At the DFT-r2SCAN level, Bi2 Pd2 Se1 Te1 (P2₁, #4) shows a density ρ of 9.581 g cm⁻³, an average nearest-neighbor distance of 2.725 Å, a unit-cell parameter a of 6.617 Å, a unit cell dimension b of 6.623 Å, a length of lattice vector c of 6.623 Å and a β (conventional cell) of 90.31 °.
According to DFT-r2SCAN, Hf1 Si4 Ti5 (P4/m, #83) has a density ρ of 5.644 g cm⁻³, an average nearest-neighbor distance of 2.527 Å, a unit-cell parameter a of 6.777 Å, a length of lattice vector c of 3.396 Å, an avg. distance from Hf to its 4 NNs of 2.706 Å and an avg. distance from Ti to its 4 NNs of 2.613 Å.
According to DFT-r2SCAN, As4 Ba1 Cd2 Cs4 Sr1 (I-42m, #121) has a density ρ of 4.768 g cm⁻³, an average nearest-neighbor distance of 3.282 Å, a unit-cell parameter a of 7.224 Å, a length of lattice vector c of 17.10 Å, an avg. distance from Sr to its 4 NNs of 2.997 Å and an avg. distance from Ba to its 4 NNs of 3.105 Å.
At the DFT-r2SCAN level, Ba3Fe2SnO9 (P-3m1) shows a density ρ of 6.774 g cm⁻³, an average nearest-neighbor distance of 2.137 Å, a unit-cell parameter a of 5.666 Å, a length of lattice vector c of 6.935 Å and an avg. distance from Ba to its 12 NNs of 2.833 Å.